First-principles data

Calculations on the reaction O-H* + RuCp2 → O-Ru(C5H5)* + CpH (RuCp2 = bis(cyclopentadienyl)ruthenium) at a full inhibitor layer of trimethoxy(propyl)silane (bound by Si(nPr)(OMe)3 + H* → SiC5H13O2* + CH4O; 2.8 per nm²), less one molecule per cell, on amorphous SiO₂ with 4.1 OH/nm² (1.45 nm² cell) with HSE06-D3(BJ)//r2SCAN+rVV10 (remark: not checked against measurements; one patch of a glass that a learned potential made; the slab has a lower form) yield an apparent activation energy relative to the separated reactants of 2.05 eV, an activation energy from the adsorbed state of 2.79 eV, an inhibitor-induced shift in transition-state energy (inhibited minus uninhibited surface, each at its best site) of 1.27 eV, a reaction energy to the adsorbed products, relative to the separated reactants of 1.26 eV and a ΔE_rxn (separated reactants → separated products) of 2.05 eV.

With ωB97M-V//r2SCAN+rVV10, we obtain for the reaction [CHO2]* + Mo(CO)6 → [CHO2]Mo(CO)5* + CO at a full inhibitor layer of HCOOH (bound by HCOOH + OH* → CHO2* + H2O; 4.5 per nm²) on amorphous Al₂O₃ with 7.2 OH/nm² (1.11 nm² cell) (remark: not checked against measurements; one patch of a glass that a learned potential made; the slab has a lower form) an apparent activation energy relative to the separated reactants of 0.72 eV, an activation energy from the adsorbed state of 1.37 eV, a reaction energy to the adsorbed products, relative to the separated reactants of 0.03 eV and a ΔE_rxn (separated reactants → separated products) of 0.13 eV.

Calculations on the reaction O-H* + HfCp(NMe2)3 → O-Hf(C5H5)(NMe2)2* + HNMe2 (HfCp(NMe2)3 = (cyclopentadienyl)tris(dimethylamido)hafnium) at a full inhibitor layer of aniline (bound by aniline + OH* → C6H6N* + H2O; 4.2 per nm²) on amorphous HfO₂ with 6.7 OH/nm² (1.19 nm² cell) with optB88-vdW//r2SCAN+rVV10 (remark: not checked against measurements; a surface atom is drawn up, over an unknown barrier; an unconfirmed saddle; one patch of a glass that a learned potential made) yield an apparent activation energy relative to the separated reactants of 1.20 eV, an activation energy from the adsorbed state of 2.15 eV and an inhibitor-induced shift in transition-state energy (inhibited minus uninhibited surface, each at its best site) of 2.93 eV.

Calculations on the reaction N-[C2H6ClSi]* + MoO2Cl2 → N-MoOCl2(O[C2H6ClSi])* at a full inhibitor layer of dichlorodimethylsilane (bound by SiMe2Cl2 + H* → SiC2H6Cl* + HCl; 2.6 per nm²), less one molecule per cell, on NH₂/NH-terminated amorphous Si₃N₄ (4.3 NH₂/nm², 4.3 NH/nm²) (1.16 nm² cell) with optB88-vdW//r2SCAN+rVV10 (remark: not checked against measurements; its edge-sharing tetrahedra may be unusually reactive; one patch of a glass that a learned potential made; the slab has a lower form) yield an apparent activation energy relative to the separated reactants of 1.29 eV, an activation energy from the adsorbed state of 2.55 eV and a reaction energy to the adsorbed products, relative to the separated reactants of -0.81 eV.

Calculations on the reaction MoO2(acac)2 → C10H13MoO6* + H* (by C-H scission; MoO2(acac)2 = bis(acetylacetonato)dioxomolybdenum) at a full inhibitor layer of aniline (bound by aniline → C6H6N* + ½ H2; 2.0 per nm²), less one molecule per cell, on clean W(110) (1.48 nm² cell) with optB88-vdW//r2SCAN+rVV10 (remark: not checked against measurements) yield an apparent activation energy relative to the separated reactants of -4.98 eV, an activation energy from the adsorbed state of 0.30 eV, an inhibitor-induced shift in transition-state energy (inhibited minus uninhibited surface, each at its best site) of 0.20 eV and a reaction energy to the adsorbed products, relative to the separated reactants of -5.95 eV.

With rev-vdW-DF2//r2SCAN+rVV10, we obtain for the reaction Ti(NMe2)4 → Ti(NMe2)3* + NMe2* (Ti(NMe2)4 = tetrakis(dimethylamido)titanium) at a full inhibitor layer of bis(dimethylamino)dimethylsilane (bound by SiMe2(NMe2)2 → SiC6H17N2* + ½ H2; 1.9 per nm²) on bare Ru(0001) (1.57 nm² cell) (remark: not checked against measurements; a structure isn't fully relaxed; from a constrained structure, not a true saddle; the inhibitors move aside, over an unknown barrier) an apparent activation energy relative to the separated reactants of 2.28 eV, an activation energy from the adsorbed state of 2.82 eV and an inhibitor-induced shift in transition-state energy (inhibited minus uninhibited surface, each at its best site) of 4.58 eV.

With optB88-vdW//r2SCAN+rVV10, we obtain for the reaction Ta(NMe2)5 → Ta(NMe2)4* + NMe2* (Ta(NMe2)5 = pentakis(dimethylamido)tantalum) at a full inhibitor layer of butanethiol (bound by BuSH → C4H9S* + ½ H2; 6.1 per nm²), less one molecule per cell, on clean Cu(111) (1.48 nm² cell) (remark: not checked against measurements; a surface atom is drawn up, over an unknown barrier; an unconfirmed saddle) an apparent activation energy relative to the separated reactants of 1.70 eV, an activation energy from the adsorbed state of 2.51 eV and an inhibitor-induced shift in transition-state energy (inhibited minus uninhibited surface, each at its best site) of 1.63 eV.